Simulation summary

When Cr₃B₄ (Immm) (ε_[001] = -2.4%, uniaxial) is calculated with r2SCAN, the calculated energy gap is 0.00 eV. Measurements on unstrained Cr3B4 (Immm) find a band gap of 0 eV (metallic, no gap).